Computed values

Within r2SCAN, orthorhombic ZnSiN2 (Pna21) (remark: doubtful: it includes the strain energy of another functional's geometry) is found to have an enthalpy of formation of -1.00 eV per atom. Within PBE, Cu$_{2}$AuAsSeS$_{3}$ (Cm, no. 8) is found to have an enthalpy of formation of -0.07 eV per atom. cubic Laves phase Pd$_{2}$Sr was studied in r2SCAN, where its enthalpy of formation equals -0.67 eV per atom. TiZrHfPb$_{3}$O$_{9}$ (P3m1, no. 156) was studied in PBEsol, where its enthalpy of formation equals -2.54 eV per atom.